Within HSE, a Si dangling bond backed by two Si and one Ge near the interface of the HfO₂/SiO₂ stack on Si₀.₅Ge₀.₅(001) strained to Si (0.6 Å into the Si0.5Ge0.5 from interface 4, the lower (001) face of Si0.5Ge0.5 against SiO2, total charge +1, reaction: Si-H + H on an anion → bare Si + H2) (remark: one path at one site in one model; the reactants have a lower arrangement; this method missed its lab check) is found to have an energy of the initial state relative to the neutral dangling bond alone, H2 in the gas and a hole at the valence edge of Si0.5Ge0.5 of -0.26 eV.
Within HSE, a Si dangling bond (backed by two Si and one Ge) near the interface of SiO2 on Si0.5Ge0.5(001) strained to Si (0.8 Å into the Si0.5Ge0.5 from interface 2, total charge +1, reaction: Si-H + H on an anion → bare Si + H2) (remark: one path at one site in one model; the H2 is bound to the site; the reactants have a lower arrangement; this method missed its lab check) is found to have an energy of the initial state relative to the neutral dangling bond alone, H2 in the gas and a hole at the valence edge of Si0.5Ge0.5 of 0.58 eV.